Calculations on the aqueous [Ge(H3SiO4)2(OH)3]⁻ ion (trigonal bipyramidal, singlet, ligand bound by 2 O, protonated at O ×6; ligand, in any protonation state: silicate) with ωB97M-V/SMD//B3LYP-D4 with no outer waters yield a minimum Wiberg bond index between Ge and the ligand's O atoms of 0.55, a max WBI(Ge–O) to the ligand of 0.63, a lowest Ge–OH WBI of 0.57 and a max. WBI(Ge–OH) of 0.72.